DFT results

DFT (LDA) predicts that Al-doped rutile TiO2 with 2 Al replacing Ti and 1 O vacancy per 16 formula units (most stable candidate in the search, (110) layer of P1 symmetry locked in plane to the SnO2 lattice) (remark: not checked against measurements; the rutile cell can't hold a distortion that may lower it; for one orientation of the dopants) has a strain energy E_strain relative to the zero-stress cell of 345.6 meV per formula unit, an average in-plane normal stress (positive in tension) of 17.4 GPa, an in-plane misfit strain from the basal lattice constant (tensile positive) of 4.15 % and an in-plane epitaxial strain applied through c (positive for tension) of 9.60 %.

rev-vdW-DF2//r²SCAN+rVV10 predicts that atomic F adsorbed on AlN(0001), with OH on three in four of the top Al atoms and H2O on the rest (coverage 1.00 per nm²) (remark: not checked against measurements; the slab has an unscreened polarization field; the surface is metastable, as it has a lower form; a bond of the surface opens) has an electronic adsorption energy ΔE_ads, exothermic negative of -2.21 eV and an adsorption energy relative to ½ F2 of -1.03 eV.

r²SCAN + Boltzmann transport with a constant mean free path gives ZrMoSi (Pnma) (crystal structure from r2SCAN, cell edges b, a, c in order of increasing length) (remark: not checked against measurements) a relative resistivity change in a transverse magnetic field (orbital effect, averaged over three axes, B times mean free path of 100 T nm) of 3.2 %, a relative resistivity change in a transverse magnetic field (orbital effect, averaged over three axes, B times mean free path of 1000 T nm) of 80 %, a three-axis-averaged longitudinal orbital magnetoresistance at Bλ = 100 T·nm of 1.3 % and a three-axis-averaged longitudinal orbital magnetoresistance at Bλ = 1000 T·nm of 26 %.

r²SCAN+rVV10//rev-vdW-DF2 predicts that splitting of Ir(CH2CHCH2)(CO)2* into co-products Ir(CO)2* and CH2CHCH2* on the (111) face of iridium (remark: this method puts whole depositions too far uphill) has an energy of reaction with all species adsorbed separately of 0.05 eV.

r²SCAN+rVV10 predicts that (Nd, Ta) co-doped TiO2 in the α-PbO2 structure (1 Nd and 1 Ta on Ti sites per 8 f.u.) (stress-free P1 structure, lowest-energy arrangement identified) (remark: not checked against measurements; the α-PbO2-type cell is partly reconstructed; the α-PbO2-type cell's phonons weren't tested) has a shortest lattice parameter of 4.643 Å, a second-longest lattice constant of 5.018 Å, a maximum cell edge length, max(a, b, c) of 5.466 Å, a cell volume divided by the number of formula units of 31.78 Å3 and a maximum displacement d_max from ideal sites of 0.79 Å.

r²SCAN+rVV10 gives Co on Hf's site in free-standing monolayer 1T-HfS2 (remark: a lower bound, as the guest's own compounds aren't counted; not checked against measurements) a formation energy of the neutral defect (Hf-rich, Co from hcp Co) of 5.76 eV and a formation energy of the neutral defect (S-rich, Co from hcp Co) of 0.56 eV.

BEEF-vdW + harmonic transition-state theory on rescaled rev-vdW-DF2 geometries and vibrations predicts that hydrogen outdiffusion at the ruthenium (0001) surface (1.7 × 10¹⁴ H atoms/cm², from the preferred site 2.15–4.3 Å deep to the preferred subsurface site in the top 2.15 Å, tunneling not included) has a lg(k/s⁻¹) at 200 °C of 5.6, a lg(k/s⁻¹) at 300 °C of 6.9 and a lg(k/s⁻¹) at 400 °C of 7.8.

r²SCAN on r²SCAN+rVV10 geometries predicts that V-doped 2H-MoSe2 (P63/mmc, 12.5% of Mo sites substituted, 2.0×10²¹ cm⁻³) (bulk layered solid, periodic dopant array in the neutral charge state, lattice constrained to that of the undoped solid (r2SCAN+rVV10)) (remark: not checked against measurements) has a (E_VBM − E_F)_SOC − (E_VBM − E_F)_noSOC for the rigid-band pristine host with the same number of holes of -0.015 eV.

RPBE predicts that the jump of one host Ti atom into a neighboring Ti vacancy in Al2Ti (Cmmm) (atomic jump of 3.78 Å, displacement (0, -0.31, 0) in units of the cell vectors, b longer than a) (remark: not checked against measurements; may depend on the cell's size; another atom leaves its site on the way) has a migration barrier of 5.85 eV.

r²SCAN on HSE06 geometries predicts that an oxygen divacancy in zircon-type hafnium silicate (charge +1, spin 1/2, about C2v symmetry, nucleus: Si with 2 O at 1.66 Å, with the most spin) (remark: the isotropic part lacks core polarization) has a Fermi-contact hyperfine coupling a for silicon-29 of 18.6 MHz and a ²⁹Si dipolar hyperfine coupling T (A∥ = a_iso + 2T) of -38.9 MHz.

LC-ωPBE-D3(BJ)/SMD//B3LYP-D4 with no outer waters gives the aqueous conversion of [Zr(C3H2O4)(OH)3(H2O)]⁻ (distorted octahedral, singlet, ligand bound by 2 carboxyl O) to [Zr(C3H2O4)(OH)3]⁻ (trigonal bipyramidal, singlet, ligand bound by 2 carboxyl O) (balanced by liquid water; ligand, in any protonation state: malonate) (remark: not checked against measurements) a standard free energy change ΔG° at 25 °C of 11.9 kJ mol⁻¹.

RPBE//rev-vdW-DF2 gives atomic phosphorus adsorbed as a layer on Mo(110) (1.12 nm² surface supercell) (remark: at best metastable in rev-vdW-DF2; a forced packing, past saturation) an E_form per adsorbate (mean, 17.8 nm⁻², reference states PH3(g), H2(g)) of -0.51 eV.

hybrid DFT (HSE06) gives a missing N atom in gallium nitride (GaN) (most stable configuration of each charge state) (remark: a charge isn't stable at this strain; not checked against measurements) a Fermi level above E_V at which the stable charge state changes between +1 and 0, for a hydrostatic volume change of +1.5% of 3.154 eV and a thermodynamic transition level ε(+1/0) relative to the valence band maximum under +2% biaxial strain in the (001) plane of 3.094 eV.

rev-vdW-DF2//r²SCAN+rVV10 predicts that the reaction [C4H9O3P]H* + Ru(EtCp)2 → [C4H9O3P]Ru(EtCp)* + EtCpH (Ru(EtCp)2 = bis(ethylcyclopentadienyl)ruthenium) at a full inhibitor layer of butylphosphonic acid (bound by BuPO3H2 → PC4H10O3* + ½ H2; 5.4 per nm²) on clean Cu(111) surface (1.48 nm² surface unit cell) (remark: not checked against measurements; from a constrained structure, not a true saddle) has a saddle-point energy relative to the isolated reactants of 6.41 eV and a reaction barrier from the adsorbed state of 6.93 eV.

r²SCAN on HSE06 geometries gives the complex formed by a missing O atom and a N-on-O antisite in sinoite (disilicon dinitride oxide) (charge +2, spin 1/2, about Cs symmetry, nucleus: N with 3 Si at 1.70 to 1.73 Å, 2.78 Å from the atom with the most spin, mean of 2 alike) a quadrupolar coupling constant C_Q for nitrogen-14 of -1.84 MHz and an atomic spin population (Voronoi partitioning) of 0.041 electrons.

DFT (r2SCAN) predicts that an Ir-for-In substitution in bixbyite indium oxide (Ia-3) (most stable configuration of each charge state) (remark: the supercell may bias an open shell's anisotropy; not checked against measurements) has a lowest of the three principal elastic dipole components, charge +2, Fermi level pinned to the VBM (positive = lattice dilation) of -4.9 eV, a middle eigenvalue of the elastic dipole tensor, charge state +2, E_F at the valence band maximum (positive for lattice expansion) of -2.9 eV and a largest principal value of the elastic dipole tensor in charge state +2 with the Fermi level at the VBM (positive for lattice expansion) of -1.4 eV.

ωB97M-V/C-PCM//B3LYP-D4 gives Sn–O bond breaking mediated by two HF in the SnO2 model compound Sn(OH)3-OSn(OH)3 in water (3 extra explicit H2O, [preassociated etchant] = 1 M, via initial coordination of the entering group to the metal) (remark: this method missed its lab check; includes the metal's uptake of water; the metal may hold too few waters; forms with a further bridge, which can be much lower, were left out) a free energy of the product complex with respect to the isolated reactants at 25 °C of -124.4 kJ mol⁻¹.

r²SCAN+rVV10//rev-vdW-DF2 predicts that the reaction CH3N(CH)CHCN(CH3)CH3* + O* → CH3N(CH)CHCN(CH2)CH3* + OH* on Co(0001) (remark: the same calculation in rev-vdW-DF2 missed its lab check; its magnetic state may differ from rev-vdW-DF2's) has a ΔE‡ from the separately adsorbed reactants of 1.19 eV.

DFT (r2SCAN) gives an O atom (bonded to 3 In and 1 Ga; 3.17 Å from the defect) at an O vacancy holding one H (charge -1; as H on metal; the missing O was bonded to 4 In; nearest metals Ga at 1.6 Å, In at 2.2 Å, In at 2.3 Å, In at 2.6 Å and In at 3.7 Å) in amorphous oxide of In and Ga in the atomic ratio 3:1 (remark: such values missed their lab check; a learned potential made the glass; it may ionize in a larger cell; metals trap two of the electrons, and in HSE06 such forms are almost never as stable as charge +1) a ¹⁷O quadrupole coupling constant (C_Q) of -1.98 MHz and an EFG asymmetry parameter η of 0.70.

HSE06-D3(BJ)//r²SCAN+rVV10 predicts that the etch step (*N)SiF3 + PF5(g) → *N(PF4) + SiF4(g) (PF5 breaking the last Si-N back bond; once the site has reacted with 2 HF; the site also has a dative bond) on β-Si3N4(0001) terminated with 6.0 NH2/nm² and 6.0 NH/nm² (surface unit cell of 1.50 nm²) (remark: not checked against measurements; other bonds change too; the reference surface relaxed to a lower form) has an energy change of reaction, separated reactants to products after desorption of 0.00 eV.

ωB97X-D3(BJ) predicts that the gas-phase ligand exchange WOCl4 + SiH3N(CH3)2 → WO(N(CH3)2)Cl3 + SiH3Cl has a reacting W-Cl bond length in reactant 1 of 2.28 Å, a MBO(W–Cl) for the reacting bond in the first reactant of 1.10, a W Hirshfeld charge (first reactant) of 0.69 e, a separation between the Si and N atoms of the second reactant's reacting bond of 1.72 Å, a Si-N Mayer BO (reacting bond, reactant 2) of 1.11 and a q_Hirshfeld(Si) in reactant 2 of 0.34 e.

r²SCAN+rVV10 predicts that the reaction In-O + H2O → In-OH + H-O of one molecule with one In-O bond in amorphous InGaZnO4 (at one 2.09 Å bond picked as typical, with the attacked In bonded to 5 O, and the leaving O to 1 Ga, 1 Zn and 1 In at angles of 102° and 137° to the bond, before the molecule comes) (remark: a learned potential made the glass) has a partial charge of the attacked indium from Bader analysis of 1.93 e and a q_Bader(leaving O) of -1.29 e.

ωB97M-V//ωB97X-D3(BJ) gives the reaction SbF2Br⁺(g) → SbF2(g) + Br⁺(g) (remark: not checked against measurements) an energy of dissociation at 0 K of 4.07 eV.

scalar-relativistic Hartree-Fock gives an isolated pair of neutral Mn and Hg atoms (lowest electronic state found, relative to the separate atoms) (remark: not checked against measurements) a pair potential V(r) at r = 0.7 Å of 767.8 eV, a pair potential V(r) at r = 0.8 Å of 449.5 eV, a pair potential V(r) at r = 0.9 Å of 276.7 eV, a pair potential V(r) at r = 1 Å of 177.6 eV, a pair potential V(r) at r = 1.1 Å of 118.5 eV and a pair potential V(r) at r = 1.2 Å of 82.11 eV.